Calculated properties

According to ωB97X-D3(BJ), gaseous LaCl3(NMe3)⁻ (doublet, anion of: trichloro(trimethylamine)lanthanum) has a ∠(Cl–La–N)_max of 170 degrees.